First-principles data

β-Si3N4 (P63/m), B on Si's site next to Ti on Si's site, charge -1, Cs symmetry by HSE06 at r2SCAN's lattice => average B–N bond length over 3 bonds to the defect B 1.591 angstrom